Within collision-limit rate theory on PW6B95-D3(BJ)//ωB97X-D3(BJ), the gas-phase protolysis RhHCl2 + H2 → RhH2Cl + HCl (remark: the same calculation in ωB97M-V missed its lab check on rates; no saddle was found, and the real rate may be far lower; one step's saddle wasn't found in DFT; the pair may lose H2 instead; needs a change of spin, so may be far slower) is found to have a log10 of the upper-bound rate coefficient in cm³/(molecule·s) at the high-pressure limit (HPL) for the singlet route at 100 °C of -12.0, a log10 of the upper-bound rate coefficient in cm³/(molecule·s) at the high-pressure limit (HPL) for the singlet route at 200 °C of -11.3, a log10 of the upper-bound rate coefficient in cm³/(molecule·s) at the high-pressure limit (HPL) for the singlet route at 300 °C of -10.8 and a log10 of the upper-bound rate coefficient in cm³/(molecule·s) at the high-pressure limit (HPL) for the singlet route at 400 °C of -10.5.

Within rev-vdW-DF2, the reaction CC(O)CCHO* + O* → CC(O)CCO* + OH* on the Ir(100) surface (remark: a much lower path may exist) is found to have a r(C···H) of the scissile bond in the transition structure of 1.25 Å, a dTS(H-O), forming bond of 1.30 Å, a magnitude of the TS imaginary frequency with the slab atoms held fixed of 641 cm-1, a net Bader charge of the adsorbate at the transition state of -1.11 e and a ZPE correction to Ea,fwd of -0.15 eV.

A C atom (in C9H24N3Zr; bonded to 3 H and N; 3.9 Å above the adsorbate-free surface's top heavy atom; one of 2 alike) of the adsorbed product of the step O-H* + Zr(NEtMe)4 → O-Zr(NEtMe)3* + HNEtMe on SiO2(101) (α-cristobalite, single SiOH: 4.9 nm⁻²) (coverage 0.61 per nm²) was studied in PBEsol ΔSCF on r2SCAN+rVV10 geometries (remark: not checked against measurements; the product may have lower forms), where its carbon 1s core-level binding-energy shift relative to gas-phase TEMAZ C bonded to 3 H and N, averaged over 4 atoms equals -0.10 eV.

Within hybrid DFT (HSE06), Zr-site Pd in HZO (P2_1) (an ordered alloy) (remark: this charge state isn't settled) is found to have a shortest Pd–O bond length, q = -4 of 2.06 Å and a magnitude of the Pd displacement from its lattice site for defect charge -4 of 1.19 Å.

Within DD-PBE0 on HSE06 geometries, Al-site Tc in 2H-aluminum nitride (charge -1, spin 5/2, about C3v symmetry, nucleus: N with 4 Al at 1.89 to 1.90 Å, 3.16 Å from the atom with the most spin) is found to have an isotropic part of the nitrogen-14 hyperfine tensor of 2.32 MHz, a ¹⁴N anisotropic hyperfine constant b (A∥ = a + 2b) of 0.36 MHz, a ¹⁴N quadrupole coupling constant e²qQ/h of -0.05 MHz and a site spin magnetisation (Voronoi-cell integration) of 0.033 electrons.

Si-site Ca in tungsten disilicide (I4/mmm) was studied in RPBE on r2SCAN geometries (remark: not checked against measurements; may not be converged with the cell's size), where its solution energy of Ca relative to bulk Ca and bulk Si equals 3.77 eV.

Within rev-vdW-DF2, I* on Ru(0001) in the presence of 1.9 adsorbed MeCp per nm² (1.59 nm² cell) (remark: this method missed its lab check on clean surfaces; the clean surface's cell may differ in width) is found to have a coverage-induced change in adsorption energy from the clean surface (positive if weaker) of 0.03 eV.

Within optB88-vdW//rev-vdW-DF2, the elementary step Mo(C6H6)(CO)3(ads) → Mo(cyclo[CCHCHCHCHCH])(CO)3(ads) + H(ads) on Mo(110) precovered with 9.1 CO nm⁻² (1.75 nm² cell) (remark: the same calculation in rev-vdW-DF2 missed its lab check on clean surfaces' barriers; the barrier may be too high, as the path starts above the reactants' lowest state; it binds differently on the clean surface) is found to have a coverage-induced shift of the transition-state energy from its clean-surface value, both relative to the gas phase of 2.16 eV.

Within ωB97X-D3(BJ), Rh(hfac)(CO)2 + HI → RhH(hfac)I(CO)2 (gas phase, oxidative addition) (hfac: hexafluoroacetylacetonate) is found to have an entropy of activation at 298 K with respect to the free reactants (singlet channel, 1 bar standard state) of -152.7 J/(mol K) and a zero-point energy correction to the activation enthalpy from separated reactants (singlet pathway) of 2.1 kJ mol⁻¹.

Within DFT (r2SCAN), fluorine interfacial diffusion at the coincidence-lattice interface of Rh(111) against Al-terminated Al2O3(0001) in its α phase (matched at 3:1 surface cells, rotated by 30°, Al2O3 strained by -2.2% and -2.2%) (remark: this method missed its lab check; an idealized interface; the cell's two interfaces act on each other across the thin layer) is found to have an activation energy for diffusion along [-101] (including any defect formation energy) of 2.13 eV and an activation energy for diffusion along [1-21] (including any defect formation energy) of 2.13 eV.

rutile TiO2 with 2 In for Ti and 2 interstitial H in 8 formula units (lowest arrangement found, stress-free, space group Pm, the ideal rutile cell's axes a ≤ b) was studied in r2SCAN+rVV10 (remark: not checked against measurements; another form of the cell is lower in this method), where its lattice parameter a equals 4.564 Å, its lattice parameter b equals 4.818 Å, its unit cell parameter c equals 3.055 Å, its cell volume per formula unit equals 33.55 Å3 and its largest departure of a unit-cell angle from 90° equals 2.8 degrees.

Within RPBE, diffusion of Re along the coincidence interface between Ir(111) and Ti-terminated TiN(111) (matched at 16:13 surface cells, rotated by 13.9°, TiN strained by 0.8% and 0.8%) (remark: the same calculation in r2SCAN missed its lab check; an idealized interface; metastable, as the host can rebuild around the defect; not relaxed in its magnetic state) is found to have a relative stability of the Re_Ir–V_Ir pair (energy above the most stable Re state there) of 1.16 eV.